Computed values

r2SCAN predicts that Sc<sub>7</sub>Al (Fm-3m) has a net magnetization of 0.00 μB/atom.